Computed values

Ga$_5$LaNi$_2$ (space group No. 71); r2SCAN meta-GGA; V$_{zz}$ at the La nucleus 9.74 ×10²¹ V/m²; electric field gradient asymmetry η at the lanthanum nucleus 0.19; abs(C$_Q$) for La 48.5 MHz; highest-frequency La NQR line 10.4 MHz; V$_{zz}$ at the Ni nucleus -0.80 ×10²¹ V/m²; electric field gradient asymmetry η at the nickel nucleus 0.47
CoO$_6$PdPt$_2$ (space group No. 65); r2SCAN+U; V$_{zz}$ at the Co nucleus 8.21 ×10²¹ V/m²; electric field gradient asymmetry η at the cobalt nucleus 0.09; abs(C$_Q$) for Co 83.3 MHz; highest-frequency Co NQR line 17.8 MHz
TiBi (space group P63/mmc); r2SCAN meta-GGA; V$_{zz}$ at the Ti nucleus -5.15 ×10²¹ V/m²; electric field gradient asymmetry η at the titanium nucleus 0.01; abs(C$_Q$) for Ti 30.7 MHz; highest-frequency Ti NQR line 6.59 MHz; V$_{zz}$ at the Bi nucleus 7.06 ×10²¹ V/m²; electric field gradient asymmetry η at the bismuth nucleus 0.51
BaGe$_2$O$_7$Zr (space group No. 5); r2SCAN meta-GGA; V$_{zz}$ at the Ba nucleus -18.0 ×10²¹ V/m²; electric field gradient asymmetry η at the barium nucleus 0.94; abs(C$_Q$) for Ba 103 MHz; highest-frequency Ba NQR line 58.4 MHz; V$_{zz}$ at the Zr nucleus -7.38 ×10²¹ V/m²; electric field gradient asymmetry η at the zirconium nucleus 0.12
Au$_2$Ti (space group No. 139); r2SCAN meta-GGA; V$_{zz}$ at the Ti nucleus 1.16 ×10²¹ V/m²; electric field gradient asymmetry η at the titanium nucleus 0.00; abs(C$_Q$) for Ti 6.94 MHz; highest-frequency Ti NQR line 1.49 MHz
Cl$_2$N$_2$O$_4$PdRb$_2$ (space group No. 64); r2SCAN meta-GGA; V$_{zz}$ at the Rb nucleus 1.42 ×10²¹ V/m²; electric field gradient asymmetry η at the rubidium nucleus 0.67; abs(C$_Q$) for Rb 4.57 MHz; highest-frequency Rb NQR line 2.45 MHz; V$_{zz}$ at the N nucleus -7.69 ×10²¹ V/m²; electric field gradient asymmetry η at the nitrogen nucleus 0.31
Zr3Ta3N (space group Fd-3m); r2SCAN meta-GGA; V$_{zz}$ at the Zr nucleus 5.48 ×10²¹ V/m²; electric field gradient asymmetry η at the zirconium nucleus 0.99; abs(C$_Q$) for Zr 23.3 MHz; highest-frequency Zr NQR line 6.18 MHz; V$_{zz}$ at the N nucleus 0.63 ×10²¹ V/m²; electric field gradient asymmetry η at the nitrogen nucleus 0.00
C$_{18}$H$_{16}$BrNO$_4$ (space group No. 4); r2SCAN+rVV10; V$_{zz}$ at the N nucleus -7.71 ×10²¹ V/m²; electric field gradient asymmetry η at the nitrogen nucleus 0.18; abs(C$_Q$) for N 3.81 MHz; highest-frequency N NQR line 3.03 MHz; V$_{zz}$ at the Br nucleus 77.9 ×10²¹ V/m²; electric field gradient asymmetry η at the bromine nucleus 0.11
Ba$_2$NRhZn (space group No. 123); r2SCAN+rVV10; V$_{zz}$ at the Zn nucleus -3.88 ×10²¹ V/m²; electric field gradient asymmetry η at the zinc nucleus 0.00; abs(C$_Q$) for Zn 11.5 MHz; highest-frequency Zn NQR line 3.44 MHz; V$_{zz}$ at the N nucleus -3.99 ×10²¹ V/m²; electric field gradient asymmetry η at the nitrogen nucleus 0.00
Cu$_2$GaSnTe$_4$ (space group No. 121); r2SCAN+rVV10; V$_{zz}$ at the Cu nucleus -0.14 ×10²¹ V/m²; electric field gradient asymmetry η at the copper nucleus 0.00; abs(C$_Q$) for Cu 0.760 MHz; highest-frequency Cu NQR line 0.380 MHz; V$_{zz}$ at the Ga nucleus -2.13 ×10²¹ V/m²; electric field gradient asymmetry η at the gallium nucleus 0.00
Ca4RhAg (space group P4/mmm); r2SCAN meta-GGA; V$_{zz}$ at the Ag nucleus -0.66 ×10²¹ V/m²; electric field gradient asymmetry η at the silver nucleus 0.00
CoGe$_4$Pt$_3$ (space group No. 6); r2SCAN meta-GGA; V$_{zz}$ at the Co nucleus -1.73 ×10²¹ V/m²; electric field gradient asymmetry η at the cobalt nucleus 0.91; abs(C$_Q$) for Co 17.6 MHz; highest-frequency Co NQR line 3.44 MHz
CsNiP3O9 (space group R3); r2SCAN+U; V$_{zz}$ at the Cs nucleus -16.9 ×10²¹ V/m²; electric field gradient asymmetry η at the cesium nucleus 0.00; abs(C$_Q$) for Cs 1.41 MHz; highest-frequency Cs NQR line 0.301 MHz; V$_{zz}$ at the Ni nucleus 0.23 ×10²¹ V/m²; electric field gradient asymmetry η at the nickel nucleus 0.00
FeCoGa2 (space group I4/mmm); r2SCAN meta-GGA; V$_{zz}$ at the Ga nucleus -2.74 ×10²¹ V/m²; electric field gradient asymmetry η at the gallium nucleus 0.00; abs(C$_Q$) for Ga 11.3 MHz; highest-frequency Ga NQR line 5.67 MHz
In$_3$Te$_4$Y (space group No. 166); r2SCAN+rVV10; V$_{zz}$ at the Y nucleus -0.41 ×10²¹ V/m²; electric field gradient asymmetry η at the yttrium nucleus 0.00
Ir$_2$Sr$_2$Zn (space group No. 71); r2SCAN meta-GGA; V$_{zz}$ at the Sr nucleus -8.46 ×10²¹ V/m²; electric field gradient asymmetry η at the strontium nucleus 0.87; abs(C$_Q$) for Sr 62.4 MHz; highest-frequency Sr NQR line 9.73 MHz; V$_{zz}$ at the Zn nucleus 8.77 ×10²¹ V/m²; electric field gradient asymmetry η at the zinc nucleus 0.93
AgCuPd$_3$ (space group No. 2); r2SCAN meta-GGA; V$_{zz}$ at the Cu nucleus 1.02 ×10²¹ V/m²; electric field gradient asymmetry η at the copper nucleus 0.15; abs(C$_Q$) for Cu 5.44 MHz; highest-frequency Cu NQR line 2.73 MHz; V$_{zz}$ at the Ag nucleus 1.09 ×10²¹ V/m²; electric field gradient asymmetry η at the silver nucleus 0.63
potassium uranate (K$_2$UO$_4$) (space group No. 139); r2SCAN meta-GGA; V$_{zz}$ at the K nucleus -1.44 ×10²¹ V/m²; electric field gradient asymmetry η at the potassium nucleus 0.00; abs(C$_Q$) for K 2.10 MHz; highest-frequency K NQR line 1.05 MHz; V$_{zz}$ at the U nucleus 39.7 ×10²¹ V/m²; electric field gradient asymmetry η at the uranium nucleus 0.00
KS$_4$TaTl$_2$ (space group No. 31); r2SCAN+rVV10; V$_{zz}$ at the K nucleus 0.92 ×10²¹ V/m²; electric field gradient asymmetry η at the potassium nucleus 0.54; abs(C$_Q$) for K 1.35 MHz; highest-frequency K NQR line 0.706 MHz; V$_{zz}$ at the Tl nucleus -13.6 ×10²¹ V/m²; electric field gradient asymmetry η at the thallium nucleus 0.44
ClF$_3$Sn$_2$ (space group No. 198); r2SCAN meta-GGA; V$_{zz}$ at the Cl nucleus -2.19 ×10²¹ V/m²; electric field gradient asymmetry η at the chlorine nucleus 0.00; abs(C$_Q$) for Cl 4.32 MHz; highest-frequency Cl NQR line 2.16 MHz; V$_{zz}$ at the F nucleus 9.51 ×10²¹ V/m²; electric field gradient asymmetry η at the fluorine nucleus 0.41
Li4GdOsO6 (space group C2); r2SCAN meta-GGA; V$_{zz}$ at the Gd nucleus 14.4 ×10²¹ V/m²; electric field gradient asymmetry η at the gadolinium nucleus 0.11; abs(C$_Q$) for Gd 441 MHz; highest-frequency Gd NQR line 221 MHz
manganese diselenide (MnSe$_2$) (space group No. 64); r2SCAN+rVV10; V$_{zz}$ at the Mn nucleus 0.32 ×10²¹ V/m²; electric field gradient asymmetry η at the manganese nucleus 0.10; abs(C$_Q$) for Mn 2.57 MHz; highest-frequency Mn NQR line 0.770 MHz; V$_{zz}$ at the Se nucleus 0.69 ×10²¹ V/m²; electric field gradient asymmetry η at the selenium nucleus 0.80
HO$_7$P$_2$Tl (space group No. 14); r2SCAN meta-GGA; V$_{zz}$ at the Tl nucleus 7.48 ×10²¹ V/m²; electric field gradient asymmetry η at the thallium nucleus 0.19; V$_{zz}$ at the H nucleus 3.42 ×10²¹ V/m²; electric field gradient asymmetry η at the hydrogen nucleus 0.09; abs(C$_Q$) for H 0.236 MHz; highest-frequency H NQR line 0.182 MHz
CuNb$_5$ (space group No. 65); r2SCAN meta-GGA; V$_{zz}$ at the Cu nucleus -0.44 ×10²¹ V/m²; electric field gradient asymmetry η at the copper nucleus 0.72; abs(C$_Q$) for Cu 2.33 MHz; highest-frequency Cu NQR line 1.26 MHz
Sc2RhAl (space group P4/mmm); r2SCAN meta-GGA; V$_{zz}$ at the Sc nucleus 1.96 ×10²¹ V/m²; electric field gradient asymmetry η at the scandium nucleus 0.88; abs(C$_Q$) for Sc 10.4 MHz; highest-frequency Sc NQR line 2.05 MHz; V$_{zz}$ at the Rh nucleus 3.73 ×10²¹ V/m²; electric field gradient asymmetry η at the rhodium nucleus 0.00
AuGe$_4$Rh$_3$Y$_2$ (space group No. 115); r2SCAN meta-GGA; V$_{zz}$ at the Y nucleus 3.02 ×10²¹ V/m²; electric field gradient asymmetry η at the yttrium nucleus 0.33
LaPPd$_2$Si (space group No. 107); r2SCAN meta-GGA; V$_{zz}$ at the P nucleus 3.81 ×10²¹ V/m²; electric field gradient asymmetry η at the phosphorus nucleus 0.00
hexagonal Zr4InC2P (space group P-6m2, #187); r2SCAN meta-GGA; V$_{zz}$ at the P nucleus -0.62 ×10²¹ V/m²; electric field gradient asymmetry η at the phosphorus nucleus 0.00
CoGa$_3$Ni (space group No. 74); r2SCAN meta-GGA; V$_{zz}$ at the Ni nucleus 1.92 ×10²¹ V/m²; electric field gradient asymmetry η at the nickel nucleus 0.69; abs(C$_Q$) for Ni 7.52 MHz; highest-frequency Ni NQR line 4.05 MHz
InMg$_4$Zn$_2$ (space group No. 166); r2SCAN meta-GGA; V$_{zz}$ at the Zn nucleus 0.67 ×10²¹ V/m²; electric field gradient asymmetry η at the zinc nucleus 0.00; abs(C$_Q$) for Zn 1.98 MHz; highest-frequency Zn NQR line 0.593 MHz; V$_{zz}$ at the In nucleus 1.56 ×10²¹ V/m²; electric field gradient asymmetry η at the indium nucleus 0.00
Ag$_3$Au$_3$Ga$_2$ (space group No. 63); r2SCAN meta-GGA; V$_{zz}$ at the Ga nucleus 4.79 ×10²¹ V/m²; electric field gradient asymmetry η at the gallium nucleus 0.46; abs(C$_Q$) for Ga 19.8 MHz; highest-frequency Ga NQR line 10.2 MHz
Al$_2$Ni$_4$Sr$_3$ (space group No. 12); r2SCAN meta-GGA; V$_{zz}$ at the Al nucleus 3.49 ×10²¹ V/m²; electric field gradient asymmetry η at the aluminum nucleus 0.35; abs(C$_Q$) for Al 12.4 MHz; highest-frequency Al NQR line 3.62 MHz